DFT results

Task: estimate the DFT (r2SCAN) result for hexagonal MoP.
Answer: DOS near E_F (about ±0.2 eV) 0.376 states/eV per atom and ⟨v_F⟩ 6.365 10⁵ m/s

Q: What does hybrid DFT (HSE06) give for Lu2C3N6 (R-3c)?
A: The theoretical VBM–CBM gap is 5.43 eV.

Task: estimate the DFT (r2SCAN) result for In2H2I3Br (No. 42).
Answer: volume per atom 32.3 Å³ per atom

Task: estimate the r2SCAN+rVV10 result for Bi4Se2S (R-3m) (at 4.5 GPa).
Answer: DOS near E_F (about ±0.2 eV) 0.076 states/eV per atom

Task: estimate the DFT (PBEsol) result for ThCr2Si2-type LaNi2As2 (+0.75% biaxial strain in the (001) plane).
Answer: DOS near E_F (about ±0.2 eV) 0.412 states/eV per atom, E_strained − E_unstrained 0.991 meV/atom and mean in-plane stress σ_∥ (positive = tensile) 1.277 GPa

Q: What does LDA+U+SOC give for Sc3GaO (No. 221) (on the lattice of Sc3FeO)?
A: The DOS near E_F (about ±0.2 eV) is 0.611 states/eV per atom.

Q: What does DFT (PBEsol) give for Cs4Li4PoTe3 (No. 107)?
A: The theoretical E_g^dir is 2.218 eV.

Task: estimate the DFT (PBEsol) result for KNaLiSb (No. 160).
Answer: volume per atom 31.7 Å³ per atom